When MnFe$_{3}$ [Pm-3m, #221] (+1% biaxial strain in the (001) plane) is calculated with GGA-PBE (remark: doubtful), the mean density of states in a window of roughly ±0.2 eV centred on E$_{F}$ is 1.680 states/eV per atom, the ⟨v$_{F}$⟩ is 2.640 10⁵ m/s, the strain energy is 2.710 meV per atom and the avg. in-plane stress (+ = tension) is 3.843 GPa. We ran WC on NbBGe$_{2}$ [R3m, #160] and found that its mean density of states in a window of roughly ±0.2 eV centred on E$_{F}$ is 0.325 states/eV per atom and its ⟨v$_{F}$⟩ is 6.601 10⁵ m/s. When YHf$_{2}$Zr [P-6m2, #187] (at 1 GPa) is calculated with GGA-PBE, the mean density of states in a window of roughly ±0.2 eV centred on E$_{F}$ is 0.900 states/eV per atom and the ⟨v$_{F}$⟩ is 2.706 10⁵ m/s. We ran GGA-PBEsol on ordered PdCoGe$_{0.5}$Si$_{0.5}$ [P-6m2, #187] (remark: not the ground state) and found that its mean density of states in a window of roughly ±0.2 eV centred on E$_{F}$ is 0.734 states/eV per atom, its spin polarization near E$_{F}$ is -22.82 % and its maximum local spin moment is 0.519 μ_B. We ran GGA-PBE on CdTiO3 [Pm-3m] (on the lattice of CdZrO3) and found that its mean density of states in a window of roughly ±0.2 eV centred on E$_{F}$ is 0.056 states/eV per atom. We ran GGA-PBEsol on C15 CaIr$_{2}$ [Fd-3m, #227] and found that its mean density of states in a window of roughly ±0.2 eV centred on E$_{F}$ is 0.956 states/eV per atom. When Ti$_{2}$BiAlO$_{6}$ [P4/mmm, #123] (at 10 GPa) is calculated with BLYP, the mean density of states in a window of roughly ±0.2 eV centred on E$_{F}$ is 0.098 states/eV per atom. We ran SCAN on ordered MnGa$_{0.5}$Al$_{0.5}$Pb [P4mm, #99] and found that its mean density of states in a window of roughly ±0.2 eV centred on E$_{F}$ is 0.439 states/eV per atom, its spin polarization near E$_{F}$ is -34.59 % and its maximum local spin moment is 3.736 μ_B. When ordered Hf$_{0.5}$Ti$_{0.5}$N [P4/mmm, #123] (-1.6% uniaxial strain along [110]) is calculated with GGA-PBE, the mean density of states in a window of roughly ±0.2 eV centred on E$_{F}$ is 0.405 states/eV per atom, the ⟨v$_{F}$⟩ is 7.406 10⁵ m/s, the strain energy is 5.003 meV per atom and the uniaxial normal stress (compression negative) is -9.596 GPa. We ran LDA (VWN) on ZrNbSi$_{2}$ [Pmmm, #47] (at 5 GPa) and found that its mean density of states in a window of roughly ±0.2 eV centred on E$_{F}$ is 0.559 states/eV per atom. When HfTi2Si2 [I4/mmm] (+1.2% biaxial strain in the (110) plane) is calculated with GGA-PBE, the mean density of states in a window of roughly ±0.2 eV centred on E$_{F}$ is 0.695 states/eV per atom, the strain energy is 3.805 meV per atom and the avg. in-plane stress (+ = tension) is 3.188 GPa. When InSn$_{3}$ [Fm-3m, #225] (+1.6% uniaxial strain along [111], other dimensions held) is calculated with DFT-LDA, the mean density of states in a window of roughly ±0.2 eV centred on E$_{F}$ is 0.566 states/eV per atom. We ran GGA-PBEsol on CrSi2-type TaGe$_{2}$ (-0.5% uniaxial strain along [0001]) and found that its mean density of states in a window of roughly ±0.2 eV centred on E$_{F}$ is 0.362 states/eV per atom, its strain energy is 0.513 meV per atom and its uniaxial normal stress (compression negative) is -2.076 GPa. We ran GGA-PBEsol on VNbO$_{4}$ [Cmmm, #65] (+3% uniaxial strain along [010]) and found that its mean density of states in a window of roughly ±0.2 eV centred on E$_{F}$ is 0.552 states/eV per atom, its spin polarization near E$_{F}$ is 82.25 % and its maximum local spin moment is 1.285 μ_B. We ran vdW-DF2 on MoN [P63/mmc] (+3.6% shear strain between [1-100] and [0001]) and found that its mean density of states in a window of roughly ±0.2 eV centred on E$_{F}$ is 0.466 states/eV per atom, its strain energy is 7.161 meV per atom and its shear stress component is 5.590 GPa. We ran GGA-PBE on MgAl2O4 [I4/mmm] (remark: doubtful) and found that its mean density of states in a window of roughly ±0.2 eV centred on E$_{F}$ is 0.049 states/eV per atom. We ran r²SCAN on ordered Si$_{1.5}$Ge$_{0.5}$C [Imm2, #44] (-4.5% biaxial strain in the (001) plane, other dimensions held) and found that its mean density of states in a window of roughly ±0.2 eV centred on E$_{F}$ is 0.120 states/eV per atom. When NbWO$_{4}$ [Cmmm, #65] (+2.4% biaxial strain in the (001) plane) is calculated with GGA-PBE, the mean density of states in a window of roughly ±0.2 eV centred on E$_{F}$ is 0.510 states/eV per atom, the strain energy is 21.19 meV per atom and the avg. in-plane stress (+ = tension) is 11.85 GPa. We ran rev-vdW-DF2 on Ti$_{2}$Nb$_{3}$Mo$_{3}$ [Pmm2, #25] and found that its mean density of states in a window of roughly ±0.2 eV centred on E$_{F}$ is 1.224 states/eV per atom. When B2 AlIr [Pm-3m, #221] (on the lattice of AlCu) is calculated with GGA-PBEsol (remark: doubtful), the mean density of states in a window of roughly ±0.2 eV centred on E$_{F}$ is 0.238 states/eV per atom. We ran r²SCAN on Mg$_{3}$Ag$_{4}$In [R-3m, #166] (+1% biaxial strain in the (0001) plane) and found that its mean density of states in a window of roughly ±0.2 eV centred on E$_{F}$ is 0.242 states/eV per atom, its strain energy is 1.954 meV per atom and its avg. in-plane stress (+ = tension) is 1.665 GPa. We ran GGA-PBEsol on Pt$_{2}$CuAl$_{5}$ [Pm, #6] (+1.5% biaxial strain in the (010) plane) and found that its mean density of states in a window of roughly ±0.2 eV centred on E$_{F}$ is 0.299 states/eV per atom, its strain energy is 0.686 meV per atom and its avg. in-plane stress (+ = tension) is 0.718 GPa. We ran GGA-PBE on FePtPdNi [Pmmm, #47] (-3.6% biaxial strain in the (001) plane, other dimensions held) and found that its mean density of states in a window of roughly ±0.2 eV centred on E$_{F}$ is 0.846 states/eV per atom, its ⟨v$_{F}$⟩ is 3.082 10⁵ m/s, its spin polarization near E$_{F}$ is -58.66 %, its maximum local spin moment is 3.072 μ_B, its strain energy is 53.53 meV per atom and its avg. in-plane stress (+ = tension) is -18.92 GPa. When TiWCN [Pmm2, #25] is calculated with GGA-PBEsol, the mean density of states in a window of roughly ±0.2 eV centred on E$_{F}$ is 0.645 states/eV per atom and the ⟨v$_{F}$⟩ is 2.510 10⁵ m/s.